T-phase (P42/nmc) HfO2 (001) film with 6 layers of metal ions and vacuum on both sides, indexed on a 3.6 × 3.6 × 5.2 Å cell, with 3 H2O taken up on each face per 25 Å² cell | r²SCAN+rVV10 (remark: not checked against measurements; the film left that phase as it relaxed, and what it became depends on the search; some molecules are loosely bound and turn easily; sensitive to the arrangement of H) | mean Bader charge of H2O bound to no cations (at the face with the lower vacuum level): 0.00 e
free-standing (101) slab of polar orthorhombic (Pca21) ZrO2 with 8 cation layers, polar axis c, with 4 H2O taken up on each face and 1 × (H⁺ taken off on the positive face and H⁺ added on the negative face) per 37 Å² cell | r²SCAN+rVV10 (remark: not checked against measurements) | mean Bader charge of H2O bound to no cations (at the polarization's negative face): -0.02 e | average M–H2O bond length for H2O attached to 1 metal center at the P− surface: 2.34 Å | average net Bader charge of 1-fold cation-coordinated H2O at the negative polar surface: -0.01 e